{"compound": "amorphous SiO2 with 4.1 OH per nm²", "system": "reaction [C4H10O3P]* + Ru(dmbd)(CO)3 → [C4H10O3P]Ru(dmbd)(CO)2* + CO (Ru(dmbd)(CO)3 = tricarbonyl(2,3-dimethylbutadiene)ruthenium) at a full inhibitor layer of butylphosphonic acid (bound by BuPO3H2 + OH* → PC4H10O3* + H2O; 3.4 per nm²), less one molecule per cell,, 1.45 nm² cell, gas at 10 Pa", "method": "transition-state theory on ωB97M-V//r²SCAN+rVV10", "remark": "not checked against measurements; a higher saddle may lie on the way; an unconfirmed saddle; one patch of a glass that a learned potential made; the reference layer relaxed to a lower form; the slab has a lower form; with estimated vibrations", "log10 of the net rate per site in s⁻¹ at 150 °C, ignoring competing reactions": -10.6, "log10 of the net rate per site in s⁻¹ at 250 °C, ignoring competing reactions": -8.8, "log10 of the net rate per site in s⁻¹ at 350 °C, ignoring competing reactions": -7.5}